DFT results

At the r2SCAN level, ordered VFeCoGe0.5Si0.5 (P-4m2) shows a 3d orbital population per V atom (occupied states) of 3.9, an occupied V 3d band center relative to the Fermi level of -2.71 eV, a 3d orbital population per Fe atom (occupied states) of 7.0, an occupied Fe 3d band center relative to the Fermi level of -2.03 eV, a 3d orbital population per Co atom (occupied states) of 7.9 and an occupied Co 3d band center relative to the Fermi level of -2.47 eV.

According to r2SCAN, Sn3P4 (C2/m) has a bandgap calculated with spin–orbit coupling (SOC) of 0.00 eV.

According to r2SCAN, Sc11Pt4Au9 (Cmmm) has an average Bader volume of Sc of 10.7 Å^3, an average Bader volume of Pt of 24.1 Å^3 and an average Bader volume of Au of 26.5 Å^3.

At the r2SCAN level, Ca2Ni3IrGe4 (P-4m2) shows a width of the hyperbolic frequency range of 0.00 eV and a mean ε2 over 800–2500 nm (interband only, no Drude term) of 41.

At the r2SCAN level, V2CrRu3 (Cmmm) shows a g(EF) of 0.83 per eV per atom.

At the r2SCAN level, Cs3PtH5 (P4/mbm) shows a mean atoms-in-molecules (AIM) charge on Cs of 0.79 e, a mean atoms-in-molecules (AIM) charge on Pt of -0.22 e and a mean atoms-in-molecules (AIM) charge on H of -0.43 e.

At the r2SCAN level, LaIrAl2 (Cmcm) shows a ρλ product along the least favorable axis of 18.1 ×10⁻¹⁶ Ω m².

At the r2SCAN+rVV10 level, BaAu2SiTe4 (I222) shows a hydrostatic pressure coefficient of the energy gap of -233 meV/GPa, a theoretical V(dE_g/dV) of 6.13 eV, a theoretical logarithmic volume derivative of the minimum direct bandgap of 6.13 eV and a B of 26.3 GPa.

According to r2SCAN+U, Ba4FePu3O12 (P-1) has a V/N of 16.0 A^3/atom.

According to HSE06, NaLaTe2O8 (I-4) has a theoretical minimum direct energy gap of 4.32 eV, a bandgap calculated with spin–orbit coupling (SOC) of 4.31 eV and a theoretical minimum vertical band gap in the presence of SOC of 4.31 eV.

According to r2SCAN, ordered MgZr1.5Ti0.5C (P3m1) has a Zr 4d contribution to N(EF) in states per eV per Zr atom of 0.93, a Ti 3d contribution to N(EF) in states per eV per Ti atom of 1.07 and a C 2p contribution to N(EF) in states per eV per C atom of 0.13.

According to r2SCAN, NbNi4Pd (F-43m) has a Re εr at 633 nm wavelength of -7.2 and a dielectric loss factor ε″ at 633 nm wavelength of 29.

At the r2SCAN + spin-orbit coupling level, C11H13N3O3 (P-1) shows a valence-band spin splitting of 0.00 meV, a valence-band spin-splitting strength αv of 0.00 eV Å, a spin-splitting energy ΔE (CB) of 0.00 meV and a conduction-band spin-splitting coefficient α of 0.00 eV Å.

According to r2SCAN, NbPdAl (I4mm) has a formation energy from the elements of -0.60 eV per atom.

According to r2SCAN+U+rVV10, LiMnInBr4 (P21/m) has a formation energy from the elements of -1.17 eV per atom.

At the r2SCAN+U shifted to the HSE06 gap level, CuCrO2 (cuprous chromite) (R-3m) shows a threshold energy for direct absorption of 1 per micrometer of 3.69 eV, a theoretical onset–gap separation (E_onset − E_gap) of 0.43 eV, a threshold energy for direct absorption of 10 per micrometer of 3.88 eV, a direct absorption coefficient at 589 nm of 0.00 per μm and an ideal solar cell efficiency η (thickness L = 0.5 μm, direct absorption) of 0.7 %.